Calculated properties

W (space group Im-3m), ordered alloy formed by replacing 1 out of every 16 W atoms with Ir, uncharged W15Ir ordered cell, symmetry Pm-3m, pulled along [100] under uniaxial stress by r2SCAN meta-GGA → transverse strain (along [010], at 1% tensile strain) -0.3 %, transverse strain (along [010], at 2.5% tensile strain) -0.7 %, transverse strain (along [010], at 5% tensile strain) -1.4 %, transverse strain (along [010], at 7.5% tensile strain) -2.2 %, transverse strain (along [010], at 10% tensile strain) -3.0 %, transverse strain (along [010], at 12.5% tensile strain) -3.9 %
InP (space group F-43m), ordered alloy with N on 1 of 8 P sites, neutral In8P7N cell of symmetry F-43m, in tension along [111], other stresses relaxed by r2SCAN meta-GGA → transverse strain (perpendicular to the load and to [1-10], at 1% tensile strain) -0.2 %, transverse strain (perpendicular to the load and to [1-10], at 2.5% tensile strain) -0.6 %, transverse strain (perpendicular to the load and to [1-10], at 5% tensile strain) -1.0 %, transverse strain (perpendicular to the load and to [1-10], at 7.5% tensile strain) -1.5 %, transverse strain (perpendicular to the load and to [1-10], at 8.8% tensile strain) -1.6 %, transverse strain (perpendicular to the load and to [1-10], at 10% tensile strain) -1.7 %
Ru (space group P63/mmc), ordered alloy formed by replacing 1 out of every 16 Ru atoms with Ca, cell formula Ru15Ca, SG P-6m2, charge 0, tensile axis [0001], other σij = 0 by r2SCAN meta-GGA (remark: run without spin, though a magnetic state lies lower at the highest stress) → transverse strain (along [2-1-10], at 1% tensile strain) -0.2 %, transverse strain (along [2-1-10], at 2.5% tensile strain) -0.6 %, transverse strain (along [2-1-10], at 5% tensile strain) -1.1 %, transverse strain (along [2-1-10], at 7.5% tensile strain) -1.5 %, transverse strain (along [2-1-10], at 10% tensile strain) -2.0 %, transverse strain (along [2-1-10], at 12.5% tensile strain) -2.4 %